First-principles data

- wurtzite GaN [P6$_3$mc, hexagonal], $\mathrm{Au_{Ga}}$ defect, charge +1, spin 3/2, about C3v symmetry, nucleus: N with 4 Ga at 1.93 to 1.96 Å, 4.93 Å from the atom with the most spin, mean of 6 alike: r2SCAN on HSE06 geometries (remark: in a test radical the isotropic part was over 25% off the all-electron value) ¹⁴N Fermi contact hyperfine constant 1.29 MHz, ¹⁴N anisotropic hyperfine constant b (A∥ = a + 2b) 0.61 MHz
- wurtzite AlN [P63mc], Be on Al's site next to Zn on Al's site, charge +1, spin 3/2, about Cs symmetry, nucleus: N with 3 Al at 1.89 Å, with the most spin: HSE (remark: a lower, rearranged state exists; a state with opposed spins is lower; the ground state is unsure) ¹⁴N Fermi contact hyperfine constant 7.50 MHz, ¹⁴N anisotropic hyperfine constant b (A∥ = a + 2b) 11.9 MHz, C$_Q$(¹⁴N) 5.73 MHz, asymmetry parameter η 0.01, Voronoi spin population of the atom 0.776 electrons, N$_s$↑ − N$_s$↓ in the atom's PAW sphere 0.018 electrons